Calculated properties

| compound | space group | theory | C_abs/V of a small sphere in water (400–700 nm) [μm²/μm³] | C_abs/V of a small sphere in water (700–1350 nm) [μm²/μm³] |
|---|---|---|---|---|
| Nb2RuGa3 | P63/mmc, hexagonal | DFT (r2SCAN) | 12 | 4.5 |